## (001) K2NiF4-type distrontium ruthenate surface, 12.7 Å film
vdW-DF-cx results
D(E) averaged from about 0.2 eV below to about 0.2 eV above EF: 0.516 states/eV per atom

## orthorhombic Ta5MoSi8 [No. 38]
DFT-LDA results
D(E) averaged from about 0.4 eV below to about 0.4 eV above EF: 0.437 states/eV per atom

## tetragonal TaW7 [No. 115]
r2SCAN meta-GGA results
lattice parameter a: 5.077 Å
lattice parameter c: 5.079 Å

## baddeleyite titanium dioxide
HSE06 hybrid DFT results
calculated minimum direct band gap: 3.790 eV
expt.: TiO2 (anatase, I41/amd): smallest direct gap = 3.5 eV